With DFT-LDA, we obtain for ordered HgS0.25Te0.75 [Pmm2] (remark: doubtful: it includes the strain energy of another functional's geometry) an enthalpy of formation of -0.1 eV/atom.